Simulation summary

We ran PBEsol on a film, in (001) orientation, of Zr₃As₂ (about 10 Å thick, with Ta for the outermost Zr) and found that its electron work function is 4.17 eV.
We ran optB88-vdW on the (100) surface of Mg4CuZn [I422] (6.5 Å film) and found that its electron work function is 3.62 eV.
When a neutral vacant chlorine site in a sheet of AgBrCl (36-atom cell) is calculated with HSE06 (remark: doubtful: the run may have ended in a false, metastable or unconverged electronic or spin state), the electron work function is 6.72 eV.
When the (010) surface of FeIr4Rh3 [C2/m] (6.7 Å film) is calculated with r²SCAN, the electron work function is 4.62 eV.
When a film, in (101) orientation, of platinum silicide (PtSi) (about 8 Å thick) is calculated with r²SCAN, the electron work function is 4.70 eV.
We ran r²SCAN on Hf₄CN₃ (101̄0) [P3̄m1] (10.9 Å film) and found that its electron work function is 3.54 eV.
We ran HSE06 on Sc₂Ti₂Sn₂O (100) [I4/mmm] (8.2 Å film) and found that its electron work function is 3.63 eV.
We ran LDA on Y₂ZnSn (001) [P2₁/m] (7.9 Å film) and found that its electron work function is 2.98 eV.
We ran HISS on MgAg₃ZnGa (100) [P2₁/m] (14.8 Å film) and found that its electron work function is 4.11 eV.
We ran HISS on the (110) surface of Co4Zn [I4/m] (11.8 Å film) (remark: doubtful: the cells may be in different spin or electronic states, so their differences needn't come from the stated change) and found that its electron work function is 4.21 eV.
When FeCoPt₄Ni₂ (100) [I4/mmm] (7.6 Å film) is calculated with r²SCAN, the electron work function is 5.09 eV.
When the (100) facet of tungsten digermanide (WGe₂) [Pnma] (6.4 Å film) is calculated with r²SCAN, the electron work function is 4.95 eV.
We ran PBEsol on the (001) surface of Mg5In2Sn2 [C2/m] (12.4 Å film) and found that its electron work function is 3.71 eV.
We ran HSEsol+SOC on CaAuInGa (110) [C2/m] (8.2 Å film) and found that its electron work function is 3.13 eV.
When Zr₂InAl (100) [I4/mmm] (8.6 Å film) is calculated with PBEsol, the electron work function is 3.88 eV.
When a film, in (100) orientation, of CaPdAgSi₂ (about 10 Å thick) is calculated with TM, the electron work function is 4.13 eV.
When the (10-10) surface of NbAuSe2 [P63/mmc] (8.9 Å film) is calculated with optB88-vdW, the electron work function is 4.56 eV.
We ran HSE06 on WMoCrC₃ (112̄0) [P3m1] (7.1 Å film) and found that its electron work function is 4.37 eV.
We ran optB86b-vdW on TaSi₂C₃ (110) [Cmc2₁] (14.8 Å film) and found that its electron work function is 3.72 eV.
When the (001) surface of V10Mo [C2/m] (11.2 Å film) is calculated with PBEsol, the electron work function is 3.94 eV.
When PtAu₃ (110) [P4/mmm] (8.1 Å film) is calculated with PBEsol, the electron work function is 5.38 eV.
When a (110) film of Ba3Ga2 (about 12 Å thick, with Eu for the outermost Ba) is calculated with HSE06, the electron work function is 2.38 eV.
We ran r2SCAN+SOC on TaRuCu₂ (100) [I4/mmm] (3.6 Å film) and found that its electron work function is 4.25 eV.
We ran mBEEF on a 2D sheet of Ti₃Se₂ [I4/mmm] (2 layers) and found that its electron work function is 4.44 eV.
We ran r²SCAN on V₃Ru (001) [Cmcm] (10.4 Å film) and found that its electron work function is 4.67 eV.
We ran LDA on a film, in (101̄0) orientation, of MgSc₃In₂ (about 9 Å thick ({211} on the underlying cubic axes), with Al for the outermost In) and found that its electron work function is 3.25 eV.
When the (100) surface of TiTa2W2Mo4 [C2/m] (12.8 Å film) is calculated with r²SCAN, the electron work function is 4.27 eV.
When RuCuAl₃ (110) [I4mm] (6.6 Å film) is calculated with r²SCAN, the electron work function is 4.60 eV.
When Mg₈ScPt₆ (0001) [R3̄] (10.8 Å film) is calculated with PBEsol, the electron work function is 3.34 eV.
When AuCu₃Sn₂Bi₂ (112̄0) [P3m1] (8.6 Å film) is calculated with EV93, the electron work function is 3.85 eV.
When the (101) surface of ε-Ti2N [P42/mnm] (10.2 Å film) is calculated with r²SCAN, the electron work function is 3.03 eV.
When Ba₃Pd₂Ga₂ (010) [Immm] (9.8 Å film) is calculated with PBEsol, the electron work function is 2.60 eV.